DFT results

- Mn diffusion along the (10-11)[1-210] symmetric tilt grain boundary in hcp Ru: PBEsol (remark: the same calculation in r2SCAN missed its lab check) diffusion activation energy along [12̄10], including any defect formation 4.36 eV, diffusion activation energy along [101̄2̄], including any defect formation 5.00 eV, activation energy in the easiest direction minus the bulk value -0.91 eV, Q_gb,min − Q_bulk + E_seg -1.23 eV
- Au diffusion in bulk Cu: PBEsol (remark: the same calculation in r2SCAN missed its lab check) diffusion activation energy Q, including any defect formation 1.93 eV
- N diffusion along the coincidence interface of Mo(110) with N-terminated TiN(111), surface cell ratio 14:13, misorientation 0.8°, ε1 = 0.2% and ε2 = -2.7% in TiN: PBEsol (remark: the same calculation in r2SCAN missed its lab check; an idealized interface) diffusion activation energy along [1̄11], including any defect formation 2.12 eV, diffusion activation energy along [11̄2], including any defect formation 2.12 eV, activation energy in the easiest direction minus the bulk value 1.33 eV, Q_gb,min − Q_bulk + E_seg -0.37 eV
- N diffusion along the Σ19 (116)[1-10] symmetric tilt grain boundary in bcc Mo: r2SCAN (remark: this method missed its lab check) diffusion activation energy along [11̄0], including any defect formation 0.79 eV, diffusion activation energy along [331̄], including any defect formation 2.50 eV, activation energy in the easiest direction minus the bulk value 0.00 eV, Q_gb,min − Q_bulk + E_seg -2.08 eV
- F diffusion in bulk Rh: RPBE (remark: the same calculation in r2SCAN missed its lab check) diffusion activation energy Q, including any defect formation 2.32 eV
- diffusion of molybdenum along the Σ3 (111)[11̄0] symmetrical tilt grain boundary in body-centered cubic tungsten: r2SCAN (remark: this method missed its lab check) diffusion activation energy along [11̄0], including any defect formation 2.26 eV, diffusion activation energy along [112̄], including any defect formation 2.26 eV, activation energy in the easiest direction minus the bulk value -3.17 eV, Q_gb,min − Q_bulk + E_seg -3.30 eV
- O diffusion along the coincidence interface of Ir(111) with TiN(001), surface cell ratio 16:11, misorientation 4.3°, ε1 = 3.6% and ε2 = 0.3% in TiN: RPBE (remark: the same calculation in r2SCAN missed its lab check; an idealized interface) diffusion activation energy along [1̄01], including any defect formation 1.63 eV, diffusion activation energy along [12̄1], including any defect formation 1.63 eV, activation energy in the easiest direction minus the bulk value -1.00 eV, Q_gb,min − Q_bulk + E_seg -3.44 eV
- transgranular (lattice) diffusion of Mn in fcc Ir: r2SCAN (remark: this method missed its lab check) diffusion activation energy Q, including any defect formation 4.28 eV
- Ru diffusion along the coincidence interface of Rh(111) with β-Si₃N₄(0001), surface cell ratio 25:3, misorientation 30°, ε1 = 2% and ε2 = 2% in Si₃N₄: r2SCAN (remark: this method missed its lab check; an idealized interface) diffusion activation energy along [1̄01], including any defect formation 3.14 eV, diffusion activation energy along [12̄1], including any defect formation 3.14 eV
- Cl diffusing along the Rh(111)/TiN(111) CSL interface (Ti termination), surface cell ratio 16:13, misorientation 13.9°, ε1 = -0.4% and ε2 = -0.4% in TiN: r2SCAN (remark: this method missed its lab check; an idealized interface) diffusion activation energy along [1̄01], including any defect formation 2.87 eV, diffusion activation energy along [12̄1], including any defect formation 2.87 eV, activation energy in the easiest direction minus the bulk value 0.14 eV, Q_gb,min − Q_bulk + E_seg -0.84 eV